Computed values

According to ωB97X-D3(BJ), the gas-phase abstraction Ni(EtCp)2 + OH → Ni(cyclo[C(CH2CH2)CHCHCHCH])(EtCp) + H2O has a C-H distance (reacting bond in the first reactant) of 1.10 Å, a C-H Mayer bond order (reacting bond in the first reactant) of 0.97, a Hirshfeld charge on the Ni in the first reactant of 0.22 e and a Hirshfeld charge on the C at the reaction site in the first reactant of -0.12 e.
At the ωB97X-D3(BJ) level, the transition state of the gas-phase abstraction Cu(P(CH3)3)Cp + O → Cu(P(CH2)(CH3)2)Cp + OH (reaction path with spin multiplicity 3) shows a C-H distance (breaking bond) of 1.36 Å, a C-H Mayer bond order (breaking bond) of 0.49, a O-H distance (forming bond) of 1.17 Å and a O-H Mayer bond order (forming bond) of 0.50.